{"formula": "Cd2Ru2LaB", "sg": "P4/mmm, #123", "case": "biaxially strained by +4.5% in the (001) plane", "xc": "DFT-LDA", "density of electronic states g(E) within roughly 0.2 eV on either side of the Fermi level [states/eV per atom]": 0.502, "strain energy per atom [meV per atom]": 52.19, "average of the two in-plane principal stresses (tension taken as positive) [GPa]": 10.08}
{"formula": "MoAg", "sg": "Cmmm", "case": "+3% uniaxial strain along [100]", "xc": "revTPSS", "density of electronic states g(E) within roughly 0.2 eV on either side of the Fermi level [states/eV per atom]": 0.698, "mean Fermi velocity ⟨v_F⟩ [10⁵ m/s]": 5.589}
{"formula": "Ag2NiGeO4", "sg": "Pmm2", "case": "+2% biaxial strain in the (001) plane", "xc": "vdW-DF2", "density of electronic states g(E) within roughly 0.2 eV on either side of the Fermi level [states/eV per atom]": 0.234, "spin polarization around the Fermi energy [%]": 50.35, "largest on-site spin moment [Bohr magnetons]": 0.861}
{"formula": "ordered Sn0.25Ge0.75", "sg": "P-4m2, #115", "case": "biaxially strained by +2% in the (100) plane", "xc": "DFT (PBE)", "density of electronic states g(E) within roughly 0.2 eV on either side of the Fermi level [states/eV per atom]": 0.083, "strain energy per atom [meV per atom]": 7.364, "average of the two in-plane principal stresses (tension taken as positive) [GPa]": 2.080}